| formula | system | functional | remark | result |
|---|---|---|---|---|
| reaction Mo(Cp)* → Mo* + (Cp)* on Si-terminated tetragonal MoSi2(112) | - | r2SCAN+rVV10//rev-vdW-DF2 | the same calculation in rev-vdW-DF2 missed its lab check; a much lower path may exist | E_TS − E_IS, with the adsorbed reactant as initial state 3.18 eV |
| reaction cyclo[CH2CH2CHCHCH]* → CpH* + H* on Si-terminated TiSi(210) (axes b < c < a) | - | r2SCAN+rVV10//rev-vdW-DF2 | the same calculation in rev-vdW-DF2 missed its lab check | E_TS − E_IS, with the adsorbed reactant as initial state 0.72 eV |
| Al(CH₃)₂Cl(ads) → Al(CH₃)Cl(ads) + CH₃(ads) on Ni(111) | - | r2SCAN+rVV10//rev-vdW-DF2 | the same calculation in rev-vdW-DF2 missed its lab check; a bond is so stretched that an adsorbate may be little more than its pieces; a pose with a barely broken bond is lower; it probably has a faster way to split; the top lies below the separated reactants or products | E_TS − E_IS, with the adsorbed reactant as initial state -0.03 eV |
| BH₂OC(CH₃)(CHC(CH₃)(O))* → BH₂* + acac* on Ru(101̄1) | acac: acetylacetonate | RPBE//rev-vdW-DF2 | - | E_TS − E_IS, with the adsorbed reactant as initial state 0.91 eV; apparent activation energy relative to the gas-phase reactant 0.06 eV |
| H₂(a) → 2 H(a) over Cu(111) | - | optB88-vdW//rev-vdW-DF2 | the same calculation in rev-vdW-DF2 missed its lab check | E_TS − E_IS, with the adsorbed reactant as initial state 0.67 eV; apparent activation energy relative to the gas-phase reactant 0.62 eV |
| reaction Al(N(CH3)2)3* → Al(N(CH3)2)2* + N(CH3)2* on Al-terminated θ-CuAl2(001) | - | RPBE//rev-vdW-DF2 | - | E_TS − E_IS, with the adsorbed reactant as initial state 0.59 eV; apparent activation energy relative to the gas-phase reactant -0.48 eV |
| BOH* → OH* + B* on Mo(321) | - | rev-vdW-DF2 | this method missed its lab check | E_TS − E_IS, with the adsorbed reactant as initial state 0.65 eV |
| SiClN(CH₃)₂(ads) → N(CH₃)₂(ads) + SiCl(ads) on mixed-terminated (Co/Si) CoSi(100) | - | RPBE//rev-vdW-DF2 | - | E_TS − E_IS, with the adsorbed reactant as initial state 1.05 eV |
| fragmentation Ta(CH₃O)₃(a) → Ta(CH₃O)₂(a) + CH₃O(a) on (101̄1)-oriented ε-TaN with nitrogen termination | - | rev-vdW-DF2 | this method missed its lab check | E_TS − E_IS, with the adsorbed reactant as initial state 0.55 eV |
| reaction cyclo[CH(SiH₂)CHCHCHCH]* → (Cp)* + SiH₂* on Si-terminated NbSi₂(101̄2) | - | RPBE//rev-vdW-DF2 | - | E_TS − E_IS, with the adsorbed reactant as initial state 0.86 eV |
| reaction cyclo[CH(SiCl)CHCHCHCH]* → (Cp)* + SiCl* on Si-terminated ZrSi2(021) (axes c < a < b) | - | RPBE//rev-vdW-DF2 | - | E_TS − E_IS, with the adsorbed reactant as initial state 0.26 eV |
| decomposition of adsorbed Al(CH₃CH(CH₂)CH₃)3I to adsorbed Al(CH₃CH(CH₂)CH₃)3 and adsorbed I on Al₃Sc(111) terminated by both Al and Sc | - | r2SCAN+rVV10//rev-vdW-DF2 | the same calculation in rev-vdW-DF2 missed its lab check; an adsorbate has partly split | E_TS − E_IS, with the adsorbed reactant as initial state 0.21 eV |
| the reaction CH2CHCHCH2O* → CH2CHCHCH2* + O* on Rh(111) | - | r2SCAN+rVV10//rev-vdW-DF2 | the same calculation in rev-vdW-DF2 missed its lab check; the slab's lower magnetic state isn't used | E_TS − E_IS, with the adsorbed reactant as initial state 0.80 eV |
| surface dissociation step C₂H₆(ad) → 2 CH₃(ad) on CoSi₂(110), Co/Si termination | - | rev-vdW-DF2 | this method missed its lab check | E_TS − E_IS, with the adsorbed reactant as initial state 2.43 eV; apparent activation energy relative to the gas-phase reactant 2.17 eV |
| the reaction Al(C2H5)Cl* → AlCl* + C2H5* on Al-terminated RuAl(100) | - | optB88-vdW//rev-vdW-DF2 | the same calculation in rev-vdW-DF2 missed its lab check | E_TS − E_IS, with the adsorbed reactant as initial state 0.51 eV |
| NH₂NH(ads) → NH₂(ads) + NH(ads) on Ir(111) | - | r2SCAN+rVV10//rev-vdW-DF2 | the same calculation in rev-vdW-DF2 missed its lab check | E_TS − E_IS, with the adsorbed reactant as initial state 0.77 eV |
| the reaction Si3H8* → SiH3SiH2* + SiH3* on Si-terminated C49-TiSi2(021) (axes a < c < b) | - | r2SCAN+rVV10//rev-vdW-DF2 | the same calculation in rev-vdW-DF2 missed its lab check; an adsorbate has partly split; further bonds break past the saddle | E_TS − E_IS, with the adsorbed reactant as initial state 0.20 eV |
| elementary step Al(CH₂CHCH₂)Cl₂* → Al(CH₂CHCH₂)Cl* + Cl* at the Al/Co-terminated (110) surface of CoAl | - | optB88-vdW//rev-vdW-DF2 | the same calculation in rev-vdW-DF2 missed its lab check | E_TS − E_IS, with the adsorbed reactant as initial state 0.16 eV; apparent activation energy relative to the gas-phase reactant -2.68 eV |
| elementary step AlClI* → AlI* + Cl* at the Al/Ir-terminated (110) surface of IrAl | - | r2SCAN+rVV10//rev-vdW-DF2 | the same calculation in rev-vdW-DF2 missed its lab check | E_TS − E_IS, with the adsorbed reactant as initial state 0.75 eV |
| WO₂I_ads → WOI_ads + O_ads on silicon-terminated tetragonal WSi₂(112) | - | rev-vdW-DF2 | this method missed its lab check; the saddle has no imaginary mode on a rigid slab | E_TS − E_IS, with the adsorbed reactant as initial state 1.16 eV |
| H atom transfer from adsorbed CHCC to the Al-terminated Al₃Ta(110) surface, leaving CCC* | - | RPBE//rev-vdW-DF2 | - | E_TS − E_IS, with the adsorbed reactant as initial state 1.90 eV |
| surface reaction CH₃CH₂CH₂* → CH₃CHCH₂* + H* on the Al-terminated γ-TiAl(110) surface | - | r2SCAN+rVV10//rev-vdW-DF2 | the same calculation in rev-vdW-DF2 missed its lab check; the slab's lower magnetic state isn't used | E_TS − E_IS, with the adsorbed reactant as initial state 0.92 eV |